First-principles data

α-cristobalite SiO2(101) with 4.9 single silanols per nm², band of the bend of OH bonded to Al and Si (one mode per cell) at the reacting site after the step O-SiMe3* + AlCl3 → O-AlCl2* + SiMe3Cl (earlier: SiMe3(NMe2) binds at O-H and loses NMe2 as HNMe2), 1.6 nm² cell
functional: DFT (PBEsol)
remark: such values missed their lab check in r2SCAN+rVV10; the product may have lower forms
harmonic frequency: 1335 cm-1